Formula  Space group  System  Functional  Computed band gap E<sub>g</sub> [eV]
tetragonal AlInSrSe4  P4/nbm, #125  on the lattice of SrGaAlSe4  DFT-HSE06  2.72